HSE gives the point defect Alᵢ in HfO₂ in Pca2₁ a distance from the Al atom to its nearest neighbour, O (charge -3) of 1.84 Å.